Computed values

MgGeO2 (space group P4/nmm) was studied in DFT (LDA) (remark: doubtful; without LO-TO splitting), where its top zone-centre optical mode equals 760 cm⁻¹.
Within DFT-r2SCAN, CsCd₄P₃ (space group No. 166) (remark: without LO-TO splitting) is found to have a top zone-centre optical mode of 274 cm⁻¹.
Within DFT-PBEsol, TlScS₂ (space group No. 194) (+1% biaxial strain in the (0001) plane) is found to have a volume per atom of 22.5 Å3/atom.
ordered Ge₀.₇₅Sn₀.₂₅S₀.₅Te₀.₅ (space group No. 123) (at 2 GPa) was studied in DFT-PBEsol, where its volume per atom equals 23.4 Å3/atom.
ZnHfO3 (space group R3c) was studied in optB88-vdW, where its harmonic mean of the directional hole effective masses equals 2.442 m₀.
Within GFN1-xTB (tight binding), InGaN2 (space group P3m1) (at 6 GPa) is found to have a volume per atom of 14.1 Å3/atom.
rutile GeO₂ (space group No. 136) was studied in GW (G0W0 from PBE), where its calculated band gap equals 2.74 eV. Measurements on GeO2 (P42/mnm) find a band gap of 4.68 eV (rutile).
ordered InAl₀.₅Ga₀.₅S₃ (space group No. 146) was studied in MACE-MPA-0 (machine-learned potential), where its volume per atom equals 20.4 Å3/atom.
ordered Ge₀.₂₅Si₀.₇₅O₂ (space group No. 5) was studied in SevenNet-l3i5+D3(BJ) (machine-learned potential), where its enthalpy of formation equals -2.51 eV per atom.
ordered Ge₀.₇₅Si₀.₂₅ (space group No. 115) was studied in DFT (LDA), where its volume per atom equals 21.6 Å3/atom.
stishovite (SiO₂) (space group No. 136) was studied in DFT-PBEsol, where its static ε_r equals 10.6. When SiO2 (amorphous) is measured, the static permittivity is 3.78 (298 K).
Hf₂Ag (space group No. 139) was studied in MACE-MPA-0 (machine-learned potential), where its lowest Γ-point phonon frequency excluding acoustic modes (imaginary reported as negative) equals 104.5 cm⁻¹.